| compound | symmetry | system | functional | remark | result |
|---|---|---|---|---|---|
| Ca2ScPt7P3 | I-4m2 | neutral Pt vacancy (site 1 of 4), 26-atom cell, from the pure elements | OFR2 | doubtful: it includes the strain energy of another functional's geometry | ΔEf 2.29 eV |
| ZnHfN2 | P3m1 | Ge substituting for N (6-fold site), 1 in 18 | DFT-LDA | - | total spin magnetic moment of the cell 1 Bohr magnetons; maximum atom-resolved spin moment 0.359 Bohr magnetons |
| Ni2Ta5Ti | P-4m2 | - | EAM (force field) | - | GH 37.66 GPa; polycrystalline Young's modulus (Hill) 103.0 GPa; elastic modulus C11 270.3 GPa; elastic modulus C12 64.66 GPa; elastic modulus C13 62.31 GPa; elastic modulus C33 254.4 GPa |
| AlPdSr2 | R3m | neutral Pd vacancy defect, 28-atom cell, μi = μi(pure element) | PET-OMat-S (machine-learned potential) | - | ΔEf 2.31 eV |